Calculated properties

| crystal | symmetry | method | remark | alloy formation enthalpy from the Fm-3m parent compounds Li$_{2}$O and Li$_{2}$S [meV/atom] |
|---|---|---|---|---|
| Li$_{8}$SO$_{3}$ | #221 | DFT (r2SCAN) | doubtful: the cell and its end members may not have kept one structure | 123.3 |
| Li$_{8}$S$_{3}$O | #221 | DFT (PBEsol) | doubtful: the cell and its end members may not have kept one structure | 79.46 |